First-principles data

crystal	method	shortest bond from adsorbate C to surface Rh [Å]	shortest bond from adsorbate O to surface Rh [Å]	C-H bond length within the adsorbate [Å]	C-C bond length within the adsorbate [Å]	longest C-O bond length within the adsorbate [Å]
CH2C(O)O adsorbed on Rh(100)	rev-vdW-DF2	2.13	2.07	1.09	1.45	1.34